## MgZnGe2O6 (Cm)
DFT (PBE) results
calculated energy band gap: 1.90 eV

## Al3Nb3N8 (P-6)
DFT (PBE) results
atomic volume: 14.3 A^3/atom

## ZrMoSn2S4Se4 (P3m1)
LAK results
density of states N(E) averaged over approximately E_F ± 0.4 eV: 0.329 states/eV per atom

## CoPd2Au2Cu (Pm), +2% biaxial strain in the (001) plane
DFT (PBE) results
atomic volume: 15.5 A^3/atom